Calculated properties

Calculations on N on O's site next to a vacancy of O in rutile GeO2 (P42/mnm) (charge +1, nearly C2v symmetry) with PBEsol at r2SCAN's lattice yield a mean distance from N to 2 Ge neighbours (for the defect's N) of 1.790 Å.